First-principles data

Task: estimate the r2SCAN meta-GGA result for B₁₂NaSr in #225.
Answer: width of the transparency window above the lowest plasmon 1.21 eV, hyperbolic window width ΔE 0.00 eV, metric chroma (C*) 25, perceptual lightness L* 39, colour coordinate a* -3 and yellowness (b*) -25

Q: What does r2SCAN meta-GGA give for AgGa₂NaO₄ in #82?
A: The formation enthalpy is -1.69 eV per atom.

Q: What does r2SCAN meta-GGA give for N₂SrTi in #129?
A: The electronic part of the relative permittivity at the r²SCAN level is 7.23.

Q: What does r2SCAN+DMFT at 600 K with a fixed double counting, paramagnetic, from the conductivity under 0.5 eV give for Sc2Fe3Ir in R-3m?
A: The effective plasma frequency ω_p from the DMFT optical spectral weight below 0.5 eV is 4.17 eV.

Q: What does r2SCANh give for wurtsalt ZnZrN2 in P3m1?
A: The computed min. direct gap is 3.85 eV, the computed electronic band gap E_g with SOC included is 3.17 eV, the mass density is 6.27 g cm⁻³ and the ΔE vs. competing phases is -60 meV atom⁻¹.

Task: estimate the G₀W₀@r2SCAN (with r2SCAN's spin-orbit coupling added) result for ordered Hg₀.₅Zn₀.₅Se₀.₅S₀.₅ in #160.
Answer: computed smallest direct gap from G0W0 with spin-orbit coupling 1.18 eV and computed minimum direct gap minus fundamental gap from G0W0 with spin-orbit coupling 0.00 eV

Q: What does DFT (PBEsol) give for a (0001)-oriented surface of As₂Li₄Y in #166?
A: The γ_surf is 0.59 J/m².

Q: What does r2SCAN meta-GGA give for a (103)-oriented surface of dizinc titanate (Zn₂TiO₄) in #95?
A: The γ_surf is 1.25 J/m².

Q: What does r2SCAN meta-GGA give for Al₅Mn₃ in #139?
A: The intermediate principal plasma energy normalized to the largest is 1, the solar absorptance α_s (flat surface) is 42 %, the daylight transmittance at a film thickness of 200 nm is 0.00 %, the −ε_1/ε_2 at 555 nm is 0.04, the optical reflectance for 555 nm light is 57 % and the ΔR between polarizations at 555 nm is 15 points.

Q: What does r2SCAN+U give for a (001)-oriented surface of Cu₂MgO₄ in #141?
A: The γ_surf is 0.80 J/m².

Task: estimate the r2SCAN meta-GGA result for Rb8SnO6 in P63cm.
Answer: bulk elastic modulus 28 GPa

Q: What does r2SCAN meta-GGA give for half-Heusler NiSnTh?
A: The modulus of elasticity in shear is 53 GPa and the Young's modulus is 136 GPa.

Task: estimate the r2SCAN+U result for O₅SiV₂ in #70.
Answer: V/N 11.2 Å³/atom

Q: What does r2SCAN meta-GGA give for a (100)-oriented surface of Ag₂BiY₅ in #140?
A: The γ_surf is 1.04 J/m².

Task: estimate the r2SCAN meta-GGA result for ZnSc2Se4 in Fd-3m.
Answer: electronic part of the relative permittivity at the r²SCAN level 8.01

Q: What does G₀W₀@r2SCAN (with r2SCAN's spin-orbit coupling added) give for ordered Cd₀.₇₅Zn₀.₂₅Se in #215?
A: The computed smallest direct gap from G0W0 with spin-orbit coupling is 1.73 eV and the computed minimum direct gap minus fundamental gap from G0W0 with spin-orbit coupling is 0.00 eV.

Q: What does r2SCAN+rVV10 give for RbIn3S5 in P2/m?
A: The computed band gap E_g is 1.59 eV.

Q: What does ensemble Monte Carlo (on r2SCAN's valleys corrected by HSE06, with an input set by hand) give for chalcopyrite MgP₂Sn (bands: hse06, direction: fastest, kelvin: 300, field: 100, length: 50, height: 0.02) (remark: with an input chosen by hand)?
A: The longitudinal electron mobility (∥ E, Monte Carlo) is 140 cm² V⁻¹ s⁻¹.

Q: What does r2SCAN meta-GGA give for half-Heusler NbRuSb?
A: The bulk elastic modulus is 182 GPa.

Task: estimate the r2SCAN meta-GGA result for As₂CrTi in #51.
Answer: V/N 17.4 Å³/atom

Q: What does r2SCAN meta-GGA give for a (100)-oriented surface of LaLi₂Nb₂O₇ in #139?
A: The WF is 2.12 eV.

Task: estimate the the RPA on formation and cohesion (on r2SCAN's orbitals) result for NiAuGe2 in P-3m1.
Answer: formation energy E_f at the RPA level -0.03 eV per atom and RPA atomization energy per atom 3.85 eV per atom

Task: estimate the r2SCAN+rVV10 result for a (11-20)-oriented surface of CaIn₄Y₃ in #166.
Answer: γ_surf 0.99 J/m²

Task: estimate the r2SCAN meta-GGA result for a (111)-oriented surface of AgSn₂Th in #123.
Answer: WF 3.84 eV